Calculated properties

According to r2SCAN meta-GGA, the C49 ZrSi₂(001) homojunction at an interfacial O coverage of 7.3 atoms nm⁻² (bottom-to-top order, close-packed directions parallel) (remark: this method missed its lab check; an idealized interface; the parted faces rebuild; a lower structure may exist) has a minimum work of separation of 1.38 J/m2.
At the DFT (PBEsol) level, the Σ5 (001) twist grain boundary in C11b WSi2 (remark: not checked against measurements; a lower structure may exist; the cut leaves faces that lie above the crystal's plain ones) shows an ideal work of separation of 3.76 J/m2.
At the DFT (PBEsol) level, the Σ5 (210)[001] symmetric tilt grain boundary in rock-salt HfN (remark: not checked against measurements) shows an ideal work of separation of 2.94 J/m2.
At the r2SCAN meta-GGA level, the fcc Rh(111) / 3.6 Si atoms per nm² / fcc Rh(111) junction (listed from the bottom up, close-packed rows parallel, the two leads aligned) (remark: this method missed its lab check; an idealized interface; it has moments that may be an artifact; a lower structure may exist) shows a minimum work of separation of 4.18 J/m2.
At the r2SCAN meta-GGA level, the Σ31 (651)[-111] symmetric tilt grain boundary in bcc Nb (remark: not checked against measurements; may depend on the cell's size) shows an ideal work of separation of 3.87 J/m2.
At the DFT (PBEsol) level, a (325̄4) twin in TaN (WC prototype) (remark: not checked against measurements) shows an ideal work of separation of 3.84 J/m2.
According to DFT (PBEsol), the Σ3 (22-1)/(001)[1-10] asymmetric tilt grain boundary in L12 Al3Sc (remark: not checked against measurements) has an ideal work of separation of 2.29 J/m2.
At the DFT (PBEsol) level, the (314̄4) twin boundary of hexagonal close-packed Ru (remark: not checked against measurements) shows an ideal work of separation of 4.93 J/m2.